Simulation summary

According to r2SCAN+rVV10, a surface Ti atom (bonded to H and 8 Si, and to C of the adsorbate; level with the adsorbate-free surface's top heavy atom) beside intact adsorbed dicobalt hexacarbonyl tert-butylacetylene on TiSi₂(001) (Strukturbericht C54, clean surface) (θ = 0.64 nm⁻²) (remark: the thin slab distorts; the surface is metastable, as it has a lower form; partly dissociated, with a bond stretched by over 18%) has a bond length d(Ti-H) of 2.07 Å, a min. Ti-Si bond distance of 2.55 Å, a largest bond length d(Ti–Si) of 2.96 Å and a length of the Ti-C bond to the adsorbed species of 2.04 Å. At the r2SCAN+rVV10 level, a surface Ti atom (bonded to H and 9 Ti, and to 2 O of the adsorbate; 0.1 Å below the adsorbate-free surface's top heavy atom) beside reacted HCOOH (split into CHO2 (on Ti) and H (on Ti)) on clean Ti(0001) surface (θ = 0.84 nm⁻²) (remark: other products may be lower) shows a bond length d(Ti-H) of 2.01 Å, a shortest Ti–Ti bond length of 2.71 Å, a longest Ti–Ti bond length of 3.09 Å, a minimum Ti–O bond distance to the adsorbed species of 2.09 Å and a Ti-O bond length to adsorbate (max) of 2.15 Å.